Simulation summary

r2SCAN run on HfNb2B4 (Immm), interstitial H finished: interstitial hydrogen binding energy = -0.63 eV, ΔV on adding one H atom = 2.1 Å³, net cell magnetic moment change ΔM for one added H atom = 0.00 μ_B